VBiF6 [Fm-3m] was studied in DFT-r2SCAN, where its spin polarization near the Fermi level equals 100 % and its maximum local spin moment equals 1.882 μ_B.
Within PET-OMat-S (machine-learned potential), Pd5Fe3 [P4/mmm] (-1.6% uniaxial strain along [100]) is found to have a mean atomic volume of 14.0 Å³/atom.
Zr4Ir3RhPt4Zn4 [P-43m] was studied in SCAN+rVV10, where its heat of formation equals -0.83 eV/atom.
GaAl4P4As [I-4] was studied in PBEsol+D3(BJ) (remark: doubtful), where its me* equals 0.32 mₑ.
Within rVV10, C6H14N2Te10 [P-1] is found to have an a-axis lattice constant of 6.009 Å, a cell parameter along the b axis of 9.333 Å, a unit-cell edge length c of 11.32 Å, a ρ of 4.029 g/cc, a mean nearest-neighbor separation of 1.530 Å and a shortest H–neighbor distance in the first coordination shell of 1.101 Å.
Within MACE-MPA-0+D3(BJ) (machine-learned potential), Zn2Pb2GeO8 [C2/m] is found to have an incompressibility of 64 GPa.
Within DFT-r2SCAN, Mg4S2SeTe [I-42m] (remark: doubtful) is found to have a directionally averaged hole effective mass (harmonic mean) of 1.041 mₑ.
Within r2SCAN+rVV10, SnS (tin(II) sulfide) [P2_1/m] (-2% biaxial strain in the (001) plane) is found to have a distance from tin to the furthest atom in its first coordination sphere of 3.089 Å and a strain perpendicular to the (001) plane of 1.313 %.